freestanding (001)-oriented antipolar Pbca Hf0.5Zr0.5O2 thin film with a thickness of 6 cation layers, indexed on a 10.0 × 5.2 × 5.1 Å cell, Hf and Zr in alternate planes, at +3% biaxial strain, bare | one-shot HSE06 on r2SCAN+rVV10 orbitals and geometries (remark: not checked against measurements; it may have no barrier to the lower form; only metastable; the k-mesh can miss a band edge) | ionization energy of the surface with the higher vacuum level 8.86 eV | ionisation energy I measured to the lower of the slab's two vacuum levels 8.70 eV | electron affinity (E_vac − EC), higher-E_vac face 3.62 eV | lower-vacuum-level-side electron affinity 3.46 eV